{"formula": "CaCr6Te13O36", "sg": "P3, trigonal", "xc": "r2SCAN meta-GGA", "density [g/cm³]": 3.71, "energy above competing phases [meV/atom]": 57, "cohesive energy [eV/atom]": 4.24}
{"formula": "Ti2Nb3O7(PO4)3", "sg": "P2/c, monoclinic", "xc": "r2SCAN meta-GGA", "bulk modulus [GPa]": 117}
{"formula": "Pt2In3Sn", "sg": "Pn-3m, cubic", "case": "(111) face, slab: large", "xc": "r2SCAN meta-GGA", "adsorption energy of C by r2SCAN [eV]": 4.52, "adsorption energy of CH3 by r2SCAN [eV]": 0.63, "adsorption energy of C less that of CH3 by r2SCAN [eV]": 3.88}
{"formula": "TeO3", "sg": "P21/m, monoclinic", "xc": "HSE06 hybrid DFT", "net moment [μB/atom]": 0.00}